baddeleyite-type NbON in P21/c / r2SCAN+rVV10 / net moment 0.00 μB per atom
LiPd2Al in Fm-3m / r2SCAN / net moment 0.00 μB per atom
trigonal Bi4Sb2Te3 in P-3m1 / rev-vdW-DF2 / net moment 0.00 μB per atom
tetragonal SrCuF4 in I4/mcm / HSE06 (remark: the magnetic order is undecided) / net moment 0.00 μB per atom
tetragonal W2Al in P4_2/mnm / r2SCAN / net moment 0.00 μB per atom
tetragonal Ag16BiGa7Al8S32 in I-4 / r2SCANh / net moment 0.00 μB per atom
rhombohedral RbYTe2 in R-3m / r2SCAN+rVV10 / net moment 0.00 μB per atom
tetragonal AcGe2 in I4_1/amd / r2SCAN / net moment 0.00 μB per atom
cubic Mg3ZnN in Pm-3m / r2SCAN / net moment 0.00 μB per atom
orthorhombic Cs12PdIr3F28 in Immm / r2SCAN (remark: the magnetic order is undecided) / net moment 0.07 μB per atom
cubic Mg3NiO4 in Pm-3m / r2SCAN+U / net moment 0.00 μB per atom
monoclinic Y4Al2O9 in P2_1/c / r2SCAN / net moment 0.00 μB per atom
tetragonal FeIn2 in P4/mmm / r2SCAN / net moment 0.00 μB per atom
tetragonal Cu2InGaTe4 in I-4 / r2SCAN+rVV10 / net moment 0.00 μB per atom
LaAu7Al5 in Imm2 / r2SCAN / net moment 0.00 μB per atom
monoclinic BaCu3Si2 in C2/m / revTPSS / net moment 0.00 μB per atom
monoclinic K2Y4Cu4Se9 in C2/m / r2SCAN / net moment 0.00 μB per atom
monoclinic CdC6H9N9·3H2O in Cc / r2SCAN+rVV10 / net moment 0.00 μB per atom
PbTiO4 in I41md / r2SCAN / net moment 0.00 μB per atom
orthorhombic Ba3Ti3O8 in Cmcm / HSE06 / net moment 0.00 μB per atom
orthorhombic CdIn4Sb4Se in Imm2 / HSE06+D3 / net moment 0.00 μB per atom
triclinic Rh7WSe36Cl24 in P1 / r2SCAN+rVV10 (remark: the magnetic order is undecided) / net moment 0.04 μB per atom
monoclinic Ba3Si2As4 in C2/c / r2SCAN / net moment 0.00 μB per atom
cubic BaPtSn in P2_13 / r2SCAN / net moment 0.00 μB per atom
cubic Zr7WN8 in Fm-3m / r2SCAN+rVV10 / net moment 0.00 μB per atom
rutile NbO2 / r2SCAN / net moment 0.00 μB per atom
monoclinic Ca8Mg8(NO4)(AsO4)7F8 in C2 / r2SCANh / net moment 0.00 μB per atom
monoclinic NaNi2O4 in P2/m / r2SCAN+U (remark: the magnetic order is undecided) / net moment 0.14 μB per atom
Mg3Pd4Si in P4/mmm / r2SCAN+rVV10 / net moment 0.00 μB per atom
SrFe2AsP in I4mm / r2SCAN / net moment 0.00 μB per atom
hexagonal YMgZn in P-62m / r2SCAN / net moment 0.00 μB per atom
Ag8Cd4TiSi3S16 in I-4m2 / r2SCANh / net moment 0.00 μB per atom